Computed values

Y2RhPdGa4 in Amm2 by r²SCAN => mean Bader charge (Y) 1.69 e, mean Bader charge (Rh) -1.28 e, mean Bader charge (Pd) -1.19 e, mean Bader charge (Ga) -0.23 e
SrCu$_{7}$O$_{12}$ in Im$\bar{3}$, cubic by r²SCAN => nearest neighbours (Cu–O) 1.85 Å, nearest neighbours (Sr–O) 2.62 Å
C$_{13}$H$_{15}$BrF$_{4}$N$_{2}$ in Cc, monoclinic by r2SCAN+rVV10 => energy above hull 299 meV/atom, cohesive energy 4.59 eV/atom, density 1.84 g/cm³
Ca2MgNi3Ge4 in P-4m2 by r²SCAN => elastic constant (C11) 149 GPa, elastic constant (C12) 45.2 GPa, elastic constant (C13) 72.3 GPa, elastic constant (C33) 144 GPa, elastic constant (C44) 49.1 GPa, elastic constant (C66) 33.0 GPa
Sr$_{7}$Bi$_{3}$O$_{2}$ in I4/mmm, tetragonal by r2SCAN+rVV10 => formation energy -1.7 eV per atom
C$_{4}$H$_{20}$MnN$_{4}$Te$_{2}$ in C2/c, monoclinic by r2SCAN+rVV10 => volume 10 Å³ per atom
TaNi2Ru in I4/mmm by r²SCAN => reflectance (450 nm) 61 %, reflectance (550 nm) 57 %, reflectance (633 nm) 56 %, reflectance (650 nm) 57 %
TiIr in Cmmm, orthorhombic by r²SCAN => elastic constant (C44) 89.0 GPa, elastic constant (C55) 43.2 GPa, elastic constant (C66) 74.3 GPa